Simulation summary

Cs₂Cu₂Cl₃Br₃ [Cm], -0.8% uniaxial strain along [010] by DFT-LDA → net magnetization 0.0 μB per atom